Simulation summary

We ran derived from HSE06, and from the study of doping limits (r2SCAN, against HSE06's band edges) on γ-AgI and found that its span between the two doping limits is 1.53 eV.

When a HgGa4Sb4Te(11-20) slab [No. 160] is calculated with band alignment in G0W0 (on r2SCAN's bands), the ionisation energy by G0W0 is 5.20 eV and the electron affinity by G0W0 is 4.74 eV.

We ran the study of doping limits (r2SCAN, against HSE06's band edges) on SmGeO [R-3m] and found that its n-type doping limit below the conduction-band bottom is 0.32 eV and its p-type doping limit above the valence-band top is -1.06 eV.

When a Pd6Ag5Sb(112) slab [No. 47] is calculated with r2SCAN, the work function is 4.63 eV.

When Zn2AsN3 [No. 36] is calculated with r2SCAN, the density is 5.97 g/cm³, the energy above competing phases is 3 meV/atom and the cohesive energy is 3.46 eV/atom.

We ran r2SCAN on Hf4ZrN4 [No. 87] (element: H) and found that its calculated band gap once filled with H is 0.00 eV.

We ran r2SCAN on Sc2Rh6P [No. 225] and found that its net moment is 0.00 μB/atom.

When LuBiTe3 [No. 166] is calculated with HSE06, the calculated band gap is 1.44 eV.

When Zr6C2N [No. 164] (face: (0 1 2)) is calculated with r2SCAN, the surface energy of the lowest termination of (012) is 1.78 J/m² and the work function of the lowest termination of (012) is 3.52 eV.

When an Y2PI2(0001) slab [No. 166] is calculated with r2SCAN+D4, the work function is 3.94 eV.

We ran r2SCAN+rVV10 on Cs2Hg3Se4 [No. 72] and found that its density is 6.81 g/cm³, its energy above competing phases is -36 meV/atom and its cohesive energy is 2.38 eV/atom. Experiment gives Cs2Hg3Se4 (Ibam) a density of 6.83 g/cm³ (orthorhombic, X-ray density).

We ran r2SCAN+U on Cu15Mg8CoO32 [No. 12] and found that its shear modulus is 29 GPa and its Young's modulus is 79 GPa.

We ran a search for surface states (r2SCAN) on Cu2MgSiS4 [No. 31] and found that its calculated reach of empty surface states into the gap is 0.00 eV, its calculated reach of filled surface states into the gap is 0.00 eV and its calculated part of the gap that surface states fill is 0.00 eV.

We ran r2SCAN+rVV10 on SnSiO3 [No. 148] and found that its shear modulus is 45 GPa and its Young's modulus is 106 GPa.

When Sb2TeS2 [No. 160] is calculated with HSE06, the calculated band gap is 1.05 eV.

When CsCuO [No. 63] is calculated with HSE06, the calculated band gap is 2.40 eV.